DFT results

Formula	Symmetry	Functional	Compression modulus [GPa]
Y6PdBr10	P-1, no. 2	r2SCAN+rVV10	23
BaMg11	I41/amd	r2SCAN	34
Ti2Mn3Fe	R-3m, no. 166	r2SCAN	144
YCrSnO6	Cc	r2SCAN+U	150
CaRu2Ge2	I4/mmm, no. 139	r2SCAN	113
Ca6PS4	Cmcm	r2SCAN	53
La4MgPt	F-43m, no. 216	r2SCAN	44
C23H18Ag2N12	P1, no. 1	r2SCAN+rVV10	14
Ca3Ag2Al7	R-3m, no. 166	r2SCAN	70
La6AsTe5	C2/m, no. 12	r2SCAN+rVV10	61
ThNiIn	P-62m	r2SCAN	103
La2Sb2O7	P1, no. 1	r2SCAN	99